Computed values

Calculations on orthorhombic Al3As5B2 [#44] with DFT (PBEsol) yield a formation energy of -0.13 eV/atom.
Calculations on Ti2WAl3 [R-3m] with r2SCAN meta-GGA yield a formation energy of -0.28 eV/atom.